DFT results

Task: estimate the PBE+D3(BJ) result for Sn2ReMoS8 in P3m1, no. 156.
Answer: density of states within about 0.4 eV of the Fermi level 0.223 states/eV per atom

Q: What does GGA-PBE give for Rh2Mn2SbAs3 in Pm, no. 6?
A: The density of states within about 0.4 eV of the Fermi level is 0.590 states/eV per atom and the largest spin moment on one atom is 1.633 μB.

Q: What does rev-vdW-DF2 give for Ge2SbGaTe5 in P3m1 (P3m1 order with 10% unlike pairs)?
A: The density of states within about 0.4 eV of the Fermi level is 0.349 states/eV per atom and the energy relative to the P3m1 order with 20% unlike pairs is 8.056 meV/atom.

Q: What does GGA-PBEsol give for Ti5Ge3 in P63/mcm, no. 193?
A: The density of states within about 0.4 eV of the Fermi level is 0.727 states/eV per atom.

Q: What does TPSS give for ZnTe in Cmcm, no. 63 (lattice parameters set to FeTe values)?
A: The density of states within about 0.4 eV of the Fermi level is 0.220 states/eV per atom.

Task: estimate the GGA-PBE result for TiSnSe4 in Imma (-1.5% biaxial strain in the (001) plane).
Answer: density of states within about 0.4 eV of the Fermi level 0.338 states/eV per atom

Task: estimate the PBE+D3(BJ) result for W2NbTaS4Se4 in P-6m2, no. 187 (+0.8% (0001) biaxial strain).
Answer: density of states within about 0.4 eV of the Fermi level 0.407 states/eV per atom, energy relative to the unstrained cell 1.769 meV/atom and mean in-plane stress, positive in tension 1.912 GPa

Q: What does GGA-PBEsol give for LiMg14Zr in Amm2?
A: The density of states within about 0.4 eV of the Fermi level is 0.502 states/eV per atom.

Task: estimate the r²SCAN result for NiAs-type CrSb in P63/mmc, no. 194 (relaxed from P63/mmc).
Answer: density of states within about 0.4 eV of the Fermi level 0.414 states/eV per atom, spin polarisation near the Fermi level 63.41 % and largest spin moment on one atom 3.327 μB
Experiment gives it an ordered moment of 2.7 μB (B8_1 (NiAs type), for Cr, given as 2S, below Neel point, neutron diffraction).

Q: What does DFT-LDA give for FeAuO2 in C2/m, no. 12?
A: The density of states within about 0.4 eV of the Fermi level is 0.827 states/eV per atom and the largest spin moment on one atom is 3.103 μB.

Task: estimate the r²SCAN result for rhombohedral Bi in R-3m, no. 166 (remark: doubtful).
Answer: density of states within about 0.4 eV of the Fermi level 0.113 states/eV per atom

Task: estimate the LAK result for TaTi7Si8 in Pmmm.
Answer: density of states within about 0.4 eV of the Fermi level 0.536 states/eV per atom

Task: estimate the PBE+D3(BJ) result for Ti4ZrSe10 in P-3m1 (on the lattice of Hf4ZrSe10) (remark: doubtful).
Answer: density of states within about 0.4 eV of the Fermi level 0.315 states/eV per atom

Task: estimate the WC result for NbTiV2O8 in Pm.
Answer: density of states within about 0.4 eV of the Fermi level 0.389 states/eV per atom, spin polarisation near the Fermi level 86.00 % and largest spin moment on one atom 1.374 μB

Q: What does GGA-PBEsol give for IrW3Ti4Si8 in Pm, no. 6?
A: The density of states within about 0.4 eV of the Fermi level is 0.633 states/eV per atom.

Q: What does GGA-PBEsol give for Hg in I4/mmm, no. 139?
A: The density of states within about 0.4 eV of the Fermi level is 0.187 states/eV per atom.

Q: What does GFN1-xTB (tight binding) give for Nb2Mo2SSe7 in P3m1 (+1% biaxial strain in the (0001) plane)?
A: The density of states within about 0.4 eV of the Fermi level is 0.516 states/eV per atom, the energy relative to the unstrained cell is 1.662 meV/atom and the mean in-plane stress, positive in tension is 1.326 GPa.

Task: estimate the GGA-PBEsol result for Zr3CN2 in C2/m, no. 12 (C2/m ordered phase, 50% dissimilar pairs).
Answer: density of states within about 0.4 eV of the Fermi level 0.272 states/eV per atom

Q: What does vdW-DF-cx give for HfW3C2 in P63/mmc?
A: The density of states within about 0.4 eV of the Fermi level is 0.726 states/eV per atom.

Q: What does MS2 give for Hf8C3N3 in Cm, no. 8 (Cm ordered phase, 67% dissimilar pairs)?
A: The density of states within about 0.4 eV of the Fermi level is 0.418 states/eV per atom.

Task: estimate the SCAN result for Al4CoLa in Pmma, no. 51.
Answer: density of states within about 0.4 eV of the Fermi level 0.260 states/eV per atom

Q: What does BLYP give for Nb3Mo3Co7 in R3m?
A: The density of states within about 0.4 eV of the Fermi level is 1.179 states/eV per atom.

Task: estimate the GGA-PBE result for MnFe5O8 in F-43m, no. 216.
Answer: density of states within about 0.4 eV of the Fermi level 0.429 states/eV per atom, spin polarisation near the Fermi level -77.10 % and largest spin moment on one atom 3.676 μB

Q: What does GGA-PBEsol give for Mo2NbZr3N6 in Cm, no. 8 (+1% (010) biaxial strain, out-of-plane dimension fixed)?
A: The density of states within about 0.4 eV of the Fermi level is 0.332 states/eV per atom, the energy relative to the unstrained cell is 4.578 meV/atom and the mean in-plane stress, positive in tension is 6.680 GPa.